## TaVNi4 (P4/mmm)
r2SCAN results
compression modulus: 225 GPa

## Al₃C (P6₃22)
r2SCAN results
computed band gap: 0.00 eV

## Li₂CoH₂ (I4/mmm), double counting: fixed, bands: r2scan, kelvin: 600
r2SCAN+DMFT at 600 K with a fixed double counting results
relative DMFT spectral weight of the magnetic ions at the poorer gap edge (taken as 0 for no gap or a gap set by a wide band): 0.00 %

## Na2CrMoO4 (P2/m)
r2SCAN+U results
total magnetic moment per atom: 0.00 Bohr magnetons per atom

## CoGaTaS₅ (P-1)
r2SCAN+rVV10 results
highest magnetic moment on any atom: 2.32 μ_B
magnetization: 0.00 T
E(lowest non-FM order) − E(FM): -12 meV per magnetic atom

## ScInHfS₅ (C2/c)
r2SCAN+rVV10 results
V/N: 22.9 Å3/atom

## VCrRu2 (Fm-3m)
r2SCAN results
density ρ: 9.44 g/cm³
energy relative to competing phases: 81 meV/atom
energy of cohesion: 5.30 eV atom⁻¹
DOS at the Fermi level: 0.93 per eV per atom

## SrY₂BiSe₆ (P1)
r2SCAN results
ΔH_f: -1.66 eV atom⁻¹